Simulation summary

Within GGA-PBEsol, CdHg<sub>3</sub>Mg<sub>4</sub>S<sub>2</sub>Se<sub>6</sub> (Cm) (uniaxial strain ε = +1% along [010]) is found to have an energy relative to the unstrained structure of 0.324 meV/atom and a uniaxial normal stress (compression negative) of 0.412 GPa.
Cs4Au2AsP (Amm2) was studied in r²SCAN, where its calculated VBM–CBM gap equals 1.02 eV.
Cd<sub>2</sub>Cu<sub>4</sub>S<sub>5</sub>Se (P3m1) was studied in r²SCAN, where its mean atomic volume equals 20.1 Å³/atom.
Pb<sub>2</sub>SnZnSe<sub>4</sub> (P4/mmm) (at the lattice parameters of Pb<sub>2</sub>SnZnS<sub>4</sub>) was studied in WC, where its DOS near E<sub>F</sub> (about ±0.2 eV) equals 0.112 states/eV per atom.